Q: What does r²SCAN give for Sr8TeSe3H8 (C2/m, No. 12)?
A: The formation energy per atom is -1.27 eV/atom.

Q: What does PBEsol give for Zn2HgSSe2 (I-4m2, No. 119)?
A: The formation energy per atom is -0.54 eV/atom.

Q: What does r2SCAN+SOC give for Rh3HfGe2 (P63/mmc, No. 194) (remark: doubtful: it includes the strain energy of another functional's geometry)?
A: The formation energy per atom is -0.78 eV/atom.

Task: estimate the r2SCAN+D3(BJ)-ATM result for Ti2IrRh (Cmcm) (remark: doubtful: it includes the strain energy of another functional's geometry).
Answer: formation energy per atom -0.90 eV/atom

Task: estimate the TM result for TaMo2B2 (P4/mbm).
Answer: formation energy per atom -0.53 eV/atom

Q: What does r²SCAN give for AlHgCdCuSe4 (I-4, No. 82)?
A: The formation energy per atom is -0.63 eV/atom.

Task: estimate the MACE-MPA-0 (machine-learned potential) result for Sc3Cu7Zn2 (R-3m).
Answer: formation energy per atom -0.22 eV/atom

Task: estimate the PBEsol result for Pd3CuSr4 (Pm, No. 6).
Answer: formation energy per atom -0.38 eV/atom

Q: What does OFR2 give for Cr23C6 (Fm-3m, No. 225)?
A: The formation energy per atom is -0.08 eV/atom.
Experimentally, Cr23C6 (Fm-3m) has a formation enthalpy of -87.2 kcal/mol (298 K).

Task: estimate the r2SCAN+rVV10 result for Ir2TaMg (P4/mmm, No. 123) (remark: doubtful: it includes the strain energy of another functional's geometry).
Answer: formation energy per atom -0.61 eV/atom

Task: estimate the r²SCAN result for Sb4Te3SeBr4 (P3m1, No. 156) (remark: doubtful: it includes the strain energy of another functional's geometry).
Answer: formation energy per atom -0.47 eV/atom

Task: estimate the PBEsol result for HgCd2SSe2 (I-4m2, No. 119).
Answer: formation energy per atom -0.45 eV/atom